DFT results

ordered AlSb0.5As0.5 (P-4m2, tetragonal), C incorporated on the Sb sublattice, alloy with ordered site occupancies
functional: HSE06
distance from the C atom to its nearest neighbour, Al (charge -1): 2.03 Å
displacement of the C atom from the lattice site (charge -1): 0.01 Å